{"formula": "Ag₃Ca₄Ge", "sg": "R3̄m, #166", "xc": "mBEEF", "density of states within about 0.2 eV of the Fermi level [states/eV per atom]": 0.424}
{"formula": "VHf₂S₆", "sg": "R3̄, #148", "case": "external pressure of 2 GPa", "xc": "rev-vdW-DF2", "remark": "doubtful", "extinction coefficient at 589 nm": 1.822}
{"formula": "RhPtMnTa", "sg": "I4̄m2, #119", "xc": "DFT-HSE06", "calculated band gap [eV]": 0.00}
{"formula": "MoW₂SiC₄", "sg": "P3m1, #156", "case": "P3m1-ordered, unlike-pair fraction 40%", "xc": "LAK", "density of states within about 0.4 eV of the Fermi level [states/eV per atom]": 0.532}